First-principles data

When the reaction AlCl3(g) → AlCl2* + Cl* (dissociative adsorption) at two bonded surface atoms (bare Ge and bare Ge) on otherwise H-terminated Ge(110) (1.36 nm² cell) is calculated with r2SCAN+rVV10, the product-state bond length of the newly formed Al–Ge bond is 2.44 Å and the product-state bond length of the newly formed Cl–Ge bond is 2.22 Å.